DFT results

Sr3BPO3 (space group P63/mmc); r2SCAN; mean electronic dielectric constant ε$_∞$ 4.386; polarization-averaged long-wavelength refractive index 2.094; refractive index difference n$_e$ − n$_o$ -0.086